First-principles data

crystal; symmetry; case; method; remark; highest-frequency Γ mode without LO–TO splitting [cm-1]
SnGe₄Si; P3m1; biaxial ε∥ = -0.75%, (11-20) plane; DFT-PBE; without LO-TO splitting; 371
In₅NP₃As; Cm; -; PET-OMat-S (machine-learned potential); without LO-TO splitting; 465